{"formula": "fluorinated wurtzite ZnO(10-10) with 11.9 F per nm²", "case": "B atom (in B2H6; bonded to 4 H) of reacted B2H6 (rearranged), θ = 0.75 nm⁻²", "xc": "HSE06 ΔSCF on r²SCAN+rVV10 geometries", "remark": "its lab check passed, but had no case like this; the surface is metastable, as it has a lower form; other products may be lower", "B 1s binding energy (referenced to the vacuum level of the adsorbate-free surface, calibrated to one measured line) [eV]": 194.84}